Calculated properties

HfCoPdIn in F4̄3m
functional: PBEsol+DMFT
highest long-lived on-site d-electron moment in the paramagnetic (PM) phase: 0.729 μB
largest instantaneous d-shell magnetic moment: 1.527 μB

Co₃GaGe₂ in P6/mmm, neutral germanium-site vacancy, 36-atom cell
functional: PBEsol+DMFT
highest long-lived on-site d-electron moment in the paramagnetic (PM) phase: 0.569 μB
largest instantaneous d-shell magnetic moment: 1.488 μB